Simulation summary

crystal, system, method, remark, "q_Al (IAO, ground state) [e]"
pseudomorphic Al0.25Ga0.75N/GaN(0001), Al atom (bonded to 4 N at 1.84 to 2.21 Å; 2.7 Å from the defect's centre; 3.4 Å into the Al0.25Ga0.75N from the interface at the Ga face (0001) of GaN) at an N vacancy (charge +3; 6.1 Å into the Al0.25Ga0.75N from the interface at the Ga face (0001) of GaN) in a stack, HSE, one small model of the interface; the alloy is an ordered stand-in, 1.11
Si3N4 on polar-face Al0.25Ga0.75N, Al atom (bonded to 3 N at 1.81 to 1.82 Å; 2.4 Å from the defect's centre; 5.7 Å into the Al0.25Ga0.75N from the interface at the metal face (0001) of Al0.25Ga0.75N) at an N vacancy (charge +3; 5.8 Å into the Al0.25Ga0.75N from the interface at the N face (000-1) of Al0.25Ga0.75N) in a stack, HSE, one small model of the interface, 1.12